Computed values

BiSbSTe2, two-dimensional (2D) nanosheet; DFT (PBEsol); mean in-plane Young's modulus of the sheet 51.81 N/m
monoclinic LaYTa2O8 [No. 3], under biaxial strain of +2.4% in the (001) plane; DFT (PBE) (remark: doubtful: the k-points may have missed a band edge, or a crossing of bands); mean electron effective mass 1.94 m_e
orthorhombic Sn2GeSiO8 [No. 35]; DFT (PBE) (remark: without LO-TO splitting); highest zone-center phonon frequency 783 cm-1
HfNiSn half-Heusler; DFT-LDA; mean electron effective mass 0.49 m_e